DFT results

Hf₃V₄Fe₂ (P1̄)
functional: DFT-r2SCAN
formation energy: -0.12 eV/atom

RbNaS (P4/nmm)
functional: r2SCAN+rVV10
hole mass (in the ab plane): 1.7 m_e
hole mass (along c): 6.9 m_e

Tl₃YI₆ (C2)
functional: r2SCAN+rVV10
electron density of states mass: 0.61 m_e
effective density of conduction states at 300 K: 1.2e+19 per cm³
distance to the next conduction band: 0.30 eV
hole mass: 0.68 m_e
hole density of states mass: 0.69 m_e
effective density of valence states at 300 K: 1.4e+19 per cm³

LaCo₉Si₄ (I4/mcm)
functional: DFT-r2SCAN
remark: metallic, and in good metals electrons carry most of the heat
bulk over shear modulus: 2.45
longitudinal sound speed: 6.28 km/s
transverse sound speed: 3.23 km/s
mean sound speed: 3.61 km/s
Debye temperature: 465 K
minimum lattice thermal conductivity: 1.3 W/(m K)